Calculated properties

Within DFT (r2SCAN), PbZr3O4F6 (Fm-3m) is found to have a K0 of 175 GPa.
rhombohedral Zn5Se4S (R3m, #160) was studied in r2SCAN+rVV10, where its modulus of rigidity (G) equals 31 GPa and its elastic modulus (E) equals 80 GPa.